## YRuGe (I4/mmm)
DFT-r2SCAN results
Y 4d partial density of states at the Fermi level per eV per Y atom: 0.25
Ru 4d partial density of states at the Fermi level per eV per Ru atom: 0.57
Ge 4s partial density of states at the Fermi level per eV per Ge atom: 0.010
Ge 4p partial density of states at the Fermi level per eV per Ge atom: 0.18

## GaInLa (Imma, No. 74)
DFT-r2SCAN results
La 5d partial density of states at the Fermi level per eV per La atom: 0.87
La 4f partial density of states at the Fermi level per eV per La atom: 0.063
In 5s partial density of states at the Fermi level per eV per In atom: 0.009
In 5p partial density of states at the Fermi level per eV per In atom: 0.21
Ga 4s partial density of states at the Fermi level per eV per Ga atom: 0.018
Ga 4p partial density of states at the Fermi level per eV per Ga atom: 0.20

## HfNi$_{12}$Zn$_3$ (P4/mmm, No. 123)
DFT-r2SCAN results
Hf 5d partial density of states at the Fermi level per eV per Hf atom: 0.27
Ni 3d partial density of states at the Fermi level per eV per Ni atom: 0.66
Zn 3d partial density of states at the Fermi level per eV per Zn atom: 0.022

## Ga$_2$IrPt (P4/mmm, No. 123)
DFT-r2SCAN results
Ir 5d partial density of states at the Fermi level per eV per Ir atom: 0.21
Pt 5d partial density of states at the Fermi level per eV per Pt atom: 0.23
Ga 4s partial density of states at the Fermi level per eV per Ga atom: 0.095
Ga 4p partial density of states at the Fermi level per eV per Ga atom: 0.14

## Ga$_2$LaY (P4/mmm, No. 123)
DFT-r2SCAN results
La 5d partial density of states at the Fermi level per eV per La atom: 0.56
La 4f partial density of states at the Fermi level per eV per La atom: 0.12
Y 4d partial density of states at the Fermi level per eV per Y atom: 0.46
Ga 4s partial density of states at the Fermi level per eV per Ga atom: 0.050
Ga 4p partial density of states at the Fermi level per eV per Ga atom: 0.29

## AlLa$_2$Ni$_3$Sn$_4$ (P-4m2, No. 115)
DFT-r2SCAN results
La 5d partial density of states at the Fermi level per eV per La atom: 0.56
La 4f partial density of states at the Fermi level per eV per La atom: 0.088
Ni 3d partial density of states at the Fermi level per eV per Ni atom: 0.47
Al 3p partial density of states at the Fermi level per eV per Al atom: 0.13
Sn 5s partial density of states at the Fermi level per eV per Sn atom: 0.029
Sn 5p partial density of states at the Fermi level per eV per Sn atom: 0.26

## VZn$_2$ (Cmcm, No. 63)
DFT-r2SCAN results
V 3d partial density of states at the Fermi level per eV per V atom: 0.68
Zn 3d partial density of states at the Fermi level per eV per Zn atom: 0.008

## Ca2PdCu (P21/m)
DFT-r2SCAN results
Ca 3d partial density of states at the Fermi level per eV per Ca atom: 0.28
Pd 4d partial density of states at the Fermi level per eV per Pd atom: 0.085
Cu 3d partial density of states at the Fermi level per eV per Cu atom: 0.041

## Sr2AgZn (P4/mmm)
DFT-r2SCAN results
Sr 4d partial density of states at the Fermi level per eV per Sr atom: 0.97
Ag 4d partial density of states at the Fermi level per eV per Ag atom: 0.035
Zn 3d partial density of states at the Fermi level per eV per Zn atom: 0.008

## AmS (Fm-3m)
DFT-r2SCAN results
Am 6d partial density of states at the Fermi level per eV per Am atom: 0.17
Am 5f partial density of states at the Fermi level per eV per Am atom: 0.41
S 3p partial density of states at the Fermi level per eV per S atom: 0.072

## La3YGe2 (Immm)
DFT-r2SCAN results
La 5d partial density of states at the Fermi level per eV per La atom: 0.72
La 4f partial density of states at the Fermi level per eV per La atom: 0.082
Y 4d partial density of states at the Fermi level per eV per Y atom: 1.04
Ge 4s partial density of states at the Fermi level per eV per Ge atom: 0.010
Ge 4p partial density of states at the Fermi level per eV per Ge atom: 0.17

## Pt$_2$Zr (Pnma, No. 62)
DFT-r2SCAN results
Zr 4d partial density of states at the Fermi level per eV per Zr atom: 0.40
Pt 5d partial density of states at the Fermi level per eV per Pt atom: 0.14

## BaZn$_{12}$ (I4/mmm, No. 139)
DFT-r2SCAN results
Ba 5d partial density of states at the Fermi level per eV per Ba atom: 0.73
Zn 3d partial density of states at the Fermi level per eV per Zn atom: 0.006

## Ag$_5$AuSe$_4$ (C2/m, No. 12)
DFT-r2SCAN results
Ag 4d partial density of states at the Fermi level per eV per Ag atom: 0.053
Au 5d partial density of states at the Fermi level per eV per Au atom: 0.13
Se 4p partial density of states at the Fermi level per eV per Se atom: 0.32

## YNi5Zn7 (Imm2)
DFT-r2SCAN results
Y 4d partial density of states at the Fermi level per eV per Y atom: 0.77
Ni 3d partial density of states at the Fermi level per eV per Ni atom: 0.49
Zn 3d partial density of states at the Fermi level per eV per Zn atom: 0.011

## D1a Ni$_4$W
DFT-r2SCAN results
W 5d partial density of states at the Fermi level per eV per W atom: 0.63
Ni 3d partial density of states at the Fermi level per eV per Ni atom: 0.78